DFT results

CaHf4N6 [Cmcm, no. 63], (130) surface plane by r²SCAN (remark: on (130), C next to Hf, H to Hf and N) → DFT-r2SCAN reaction barrier for CH4 dissociation starting from the free molecule and clean surface 0.72 eV, activation barrier Ea for CH4(ads) dissociation calculated with the r2SCAN functional 0.88 eV, ETS for CH4 dissociation in r2SCAN 0.72 eV
Ge9Sb2 [Pmma] by r²SCAN → total magnetic moment per atom 0.0 μB/atom